Calculations on an O atom (bonded to 1 In, 1 Ga and 1 Zn; to 1 In, 1 Ga and 2 Zn without the defect; 2.55 Å from the defect) at an O vacancy (charge 0; the missing O was bonded to 2 In and 1 Ga; nearest metals In at 1.5 Å, In at 2.0 Å, Ga at 2.9 Å, Ga at 3.2 Å and In at 3.2 Å) in amorphous InGaZnO4 with a low mass density of 5.53 g cm⁻³ with HSE06 on r²SCAN geometries (remark: such values missed their lab check; a learned potential made the glass) yield a quadrupole coupling C_Q of ¹⁷O of 5.07 MHz.
With LAK on r²SCAN geometries, we obtain for an O atom (bonded to 1 In and 3 Zn at 1.96 to 2.07 Å) in amorphous InGaZnO_x (In/Ga/Zn molar ratio 3/1/2) (quenched structure 5, no defects) (remark: such values missed their lab check; a learned potential made the glass) a quadrupole coupling C_Q of ¹⁷O of -2.87 MHz.